According to r²SCAN, Ti5Pt2B8 in P-3m1 has a magnetic moment per atom of 0.00 Bohr magnetons per atom.

At the HSE06 level, Cu2SiO3 in P41, No. 76 shows a theoretical min. direct gap of 3.44 eV, a crystal density of 3.15 g/cm3 and an energy above the lowest-energy combination of other phases of 49 meV per atom.

According to r²SCAN, the (11-20) surface of TiNiSi in P-62m has a surface energy σ of 2.53 J/m2.

At the r²SCAN level, zirconium monotelluride(10-10) surface in P-6m2, No. 187 shows a surface energy σ of 1.29 J/m2.

At the HSE06 level, Dy5AsS5 in C2/m, No. 12 (remark: 4f levels left out) shows a theoretical VBM–CBM gap of 0.00 eV.

At the r²SCAN level, the (120) surface of RuN2 in Pnnm shows a surface energy σ of 1.41 J/m2.

At the r2SCAN+rVV10 level, BaMg2Bi2 in I4/mmm, No. 139 (elements: metals) (remark: another defect is cheaper) shows a lowest formation energy of an AB + BA antisite defect pair of 3.76 eV.

According to PBEsol, SbAs3O6 in P212121, No. 19 has a theoretical VBM–CBM gap of 2.57 eV.

According to r2SCAN+rVV10, the (110) surface of MgRhSb in F-43m has a surface energy σ of 1.22 J/m2.

According to r²SCAN, SrMgSi in P4/nmm, No. 129 has a crystal density of 3.00 g/cm3, an energy above the lowest-energy combination of other phases of -76 meV per atom, an energy of cohesion of 3.20 eV atom⁻¹ and an electronic density of states at the Fermi level N(EF) of 0.03 per eV per atom.

At the r2SCAN+rVV10 level, the (001) surface of Cu3Al in Pmmn shows a surface energy σ of 1.71 J/m2.

At the revTPSS level, Pt5Ag3Ga2 in P-6m2, No. 187 shows a magnetic moment per atom of 0.00 Bohr magnetons per atom.